DFT results

AlTe (R-3m, No. 166) by a calculation of effective masses (r2SCAN on HSE06+D3's structure, without spin-orbit coupling) → density-of-states mass of the electrons 1.16 mₑ, density-of-states mass of the holes 0.54 mₑ, mean hole mass 0.35 mₑ, electrons' least distance to the next band, among the states near their edge 0.53 eV, electron mass in the lightest direction 0.26 mₑ, electron mass in the heaviest direction 0.50 mₑ
Mo2HfO8 (P-3m1, No. 164) by r2SCAN+rVV10 → density-of-states mass of the electrons 2.46 mₑ, density-of-states mass of the holes 12.18 mₑ, electrons' least distance to the next band, among the states near their edge 0.00 eV, electron mass in the lightest direction 0.74 mₑ, electron mass in the heaviest direction 10.41 mₑ, distance from the electrons' edge to the other spin's 0.00 eV
BaSn3O4 (P-62c) by r2SCAN+rVV10 → density-of-states mass of the electrons 0.79 mₑ, density-of-states mass of the holes 1.88 mₑ, electrons' least distance to the next band, among the states near their edge 0.00 eV, electron mass in the lightest direction 0.74 mₑ, electron mass in the heaviest direction 0.77 mₑ, distance from the electrons' edge to the other spin's 0.00 eV
yavapaiite-type BaGe(PO4)2 (C2/m) by a calculation of effective masses (r2SCAN on HSE06's structure, without spin-orbit coupling) → density-of-states mass of the electrons 0.65 mₑ, density-of-states mass of the holes 4.89 mₑ, mean hole mass 2.35 mₑ, electrons' least distance to the next band, among the states near their edge 1.49 eV, electron mass in the lightest direction 0.47 mₑ, electron mass in the heaviest direction 0.90 mₑ